{"compound": "bare AlN(10-10)", "system": "surface Al atom (bonded to 3 N, and to Si of the adsorbate; 0.1 Å above the adsorbate-free surface's top heavy atom) beside the adsorbed product of the step Si2Cl6 → SiCl3* + SiCl3* (SiCl3 = trichlorosilyl), coverage 1.08 per nm²", "method": "r2SCAN+rVV10", "remark": "the product may have lower forms", "minimum bond distance r_min(Al–N) [Å]": 1.84, "d_max(Al–N) [Å]": 2.03, "r(Al_surf–Si_ads) [Å]": 2.69}